Calculated properties

We ran r2SCAN meta-GGA on Ba2ZrO3 (Immm) and found that its mean Bader basin volume (Ba) is 25.2 Å³, its mean Bader basin volume (Zr) is 18.8 Å³ and its mean Bader basin volume (O) is 15.3 Å³.